PBEsol on HSE06 geometries predicts that Sb on Hf's site in HfZrO4 (space group Pc) (polar orthorhombic phase, Hf and Zr in alternate (001) planes, charge 0, spin 1/2, about C1 symmetry) (remark: this charge is never the stable one) has a total spin population on the Hf atoms of 0.02 electrons, a total spin population on the O atoms of 0.63 electrons, a total spin population on the Sb atoms of 0.30 electrons and a total spin population on the Zr atoms of 0.05 electrons. DD-PBE0 on HSE06 geometries predicts that the titanium–yttrium complex (TiHf–YHf) in polar orthorhombic hafnium(IV) oxide (space group Pca21) (q = 0, S = 1/2, approximately C1 symmetry) (remark: a lower, rearranged state exists; the electron may be partly the host's own) has a total spin population on the Hf atoms of -0.02 electrons, a total spin population on the O atoms of 1.05 electrons, a total spin population on the Ti atoms of -0.04 electrons and a total spin population on the Y atoms of 0.00 electrons.